Computed values

interstitial F at the coincidence interface of Si-terminated CoSi2(111) with N-terminated wurtzite AlN(000-1) (one solute atom per 1.10 nm², matched at 9:13 surface cells, rotated by 13.9°, AlN strained by 0.7% and 0.7%) was studied in DFT (r2SCAN) (remark: not checked against measurements; an idealized interface, with no sites tried inside the AlN; a lower, rearranged form isn't counted; a lower, rearranged form on a fracture surface isn't counted; the conductor would break within itself first; includes a transfer of charge that parted faces wouldn't have), where its interstitial-solute segregation energy to the AlN fracture surface from bulk CoSi2 (negative for favorable segregation) equals -3.04 eV.